Task: estimate the rVV10 result for NaAg₂BiBr₄Cl₂ (P1) (remark: doubtful: it includes the strain energy of another functional's geometry).
Answer: alloy formation enthalpy from the R3 parent compounds NaAg₂BiBr₆ and NaAg₂BiCl₆ 1.045 meV per atom